Computed values

Al₂BPAs₂ [P3m1, trigonal], Cd_Al (next to 3 As and 1 P), site fraction 1/8 / DFT-HSE06 / calculated largest eigenvalue gap in the neighborhood of the Fermi level 0.633 eV / calculated gap between the highest occupied and lowest unoccupied levels 0.000 eV
MgAl₂O₄ [Cmcm, orthorhombic], S_O (next to 4 Al), doped with 6.25% sulfur / GW (G0W0 from r2SCAN) / calculated largest eigenvalue gap in the neighborhood of the Fermi level 6.499 eV / calculated gap between the highest occupied and lowest unoccupied levels 6.499 eV
ordered GaTe₀.₅S₀.₅ [Cm, monoclinic], Zn_Ga (site 1 of 6), site fraction 1/18 / HSE06+D3(BJ) / calculated largest eigenvalue gap in the neighborhood of the Fermi level 1.018 eV / calculated gap between the highest occupied and lowest unoccupied levels 0.000 eV
Sc₂In₃AlN₆ [Pmm2, orthorhombic], P_N (site 4 of 6), site fraction 1/12 / M11 / calculated largest eigenvalue gap in the neighborhood of the Fermi level 6.300 eV / calculated gap between the highest occupied and lowest unoccupied levels 6.300 eV
In₃Ga₃P₅As [Pm, monoclinic], Si_Ga (site 1 of 3), site fraction 1/6 / DFT-r2SCAN / calculated largest eigenvalue gap in the neighborhood of the Fermi level 0.513 eV / calculated gap between the highest occupied and lowest unoccupied levels 0.000 eV
Cu₂HgSnS₂Se₂ [Fmm2, orthorhombic], Cl_Se, doped with 12.5% chlorine / DFT-HSE06 / calculated largest eigenvalue gap in the neighborhood of the Fermi level 0.317 eV / calculated gap between the highest occupied and lowest unoccupied levels 0.317 eV / net spin magnetisation per cell 0.999 Bohr magnetons / largest local magnetic moment (spin contribution) 0.211 Bohr magnetons
Ga5AlP3As3 [P3m1], neutral As vacancy (site 2 of 3), 36-atom cell / DSH / calculated largest eigenvalue gap in the neighborhood of the Fermi level 0.319 eV / calculated gap between the highest occupied and lowest unoccupied levels 0.000 eV
NiAs-type MgTe [P6₃/mmc, hexagonal], Au_Mg, site fraction 1/24 / DFT-HSE06 / calculated largest eigenvalue gap in the neighborhood of the Fermi level 1.130 eV / calculated gap between the highest occupied and lowest unoccupied levels 0.000 eV [experiment: undoped MgTe (zincblende, F-43m): band gap = 3.4 eV (direct, low temperature)]
ordered In₀.₁₂₅Ga₀.₈₇₅P₀.₇₅As₀.₂₅ [Cm, monoclinic], Al_Ga (site 4 of 7), doped with 14.3% aluminum / N12 / calculated largest eigenvalue gap in the neighborhood of the Fermi level 1.446 eV / calculated gap between the highest occupied and lowest unoccupied levels 1.446 eV
Si [P2₁/m, monoclinic], C_Si (site 6 of 9), site fraction 1/36 / r2SCAN+SOC / calculated largest eigenvalue gap in the neighborhood of the Fermi level 0.582 eV / calculated gap between the highest occupied and lowest unoccupied levels 0.582 eV [experiment: undoped Si (α): band gap = 1.1 eV]
AuInTe₂, atomically thin sheet / r2SCAN+D3(BJ) / calculated largest eigenvalue gap in the neighborhood of the Fermi level 2.048 eV / calculated gap between the highest occupied and lowest unoccupied levels 2.048 eV
K₂Na₃AuO₄ [C2/m, monoclinic], neutral Kᵢ, supercell of 30 atoms / DFT-HSE06 / calculated largest eigenvalue gap in the neighborhood of the Fermi level 1.683 eV / calculated gap between the highest occupied and lowest unoccupied levels 1.329 eV / net spin magnetisation per cell 1 Bohr magnetons / largest local magnetic moment (spin contribution) 0.440 Bohr magnetons
Na₂CdSnCl₆ [R3, rhombohedral], neutral Clᵢ, supercell of 40 atoms / DFT-HSE06 / calculated largest eigenvalue gap in the neighborhood of the Fermi level 3.263 eV / calculated gap between the highest occupied and lowest unoccupied levels 0.000 eV
Zr₂Sn₃S₁₀ [P3̄m1, trigonal], In_Sn (site 2 of 2), site fraction 1/9 / rVV10 / calculated largest eigenvalue gap in the neighborhood of the Fermi level 0.646 eV / calculated gap between the highest occupied and lowest unoccupied levels 0.000 eV
ZnAl₂O₄ spinel [Fd3̄m, cubic] / M06-SX / calculated largest eigenvalue gap in the neighborhood of the Fermi level 6.494 eV / calculated gap between the highest occupied and lowest unoccupied levels 6.494 eV
Ga₅AlPAs₅ [Cm, monoclinic], neutral V_As (site 3 of 5), supercell of 36 atoms / DFT-PBEsol / calculated largest eigenvalue gap in the neighborhood of the Fermi level 0.444 eV / calculated gap between the highest occupied and lowest unoccupied levels 0.000 eV